DFT results

1. PrP (Fm-3m): r2SCAN+rVV10 per-atom electron population of the occupied Pr(5d) states 2.0, per-atom electron population of the occupied P(3p) states 3.9, centre of gravity of the occupied P 3p states with respect to the Fermi energy -1.81 eV
2. Rh<sub>5</sub>Ni<sub>4</sub> (I4/mmm, no. 139): r2SCAN Ni-site V<sub>zz</sub> -0.94 ×10²¹ V/m², asymmetry parameter of the electric field gradient at Ni 0.31, Ni quadrupolar coupling constant C<sub>Q</sub> (absolute value) 3.69 MHz, highest zero-field quadrupole resonance frequency of the Ni nuclei 1.87 MHz
3. In<sub>2</sub>Ca<sub>3</sub>N<sub>4</sub> (C2/c, no. 15): r2SCAN E above hull 91 meV per atom, cohesive energy 3.98 eV per atom, density 4.78 g/cm³
4. rubidium hexachloroantimonate(V) (RbSbCl<sub>6</sub>) (C2/c, no. 15): r2SCAN+rVV10 E(VB) − E(VB−1) 0.00 eV